DFT results

| Compound | Space group | Theory | Volume per atom [Å3/atom] |
|---|---|---|---|
| I6KRb2Y | R-3 | rMS-RPBEl | 55.9 |
| Al3Ru2 | P-3m1 | r²SCAN+D3(BJ) | 15.1 |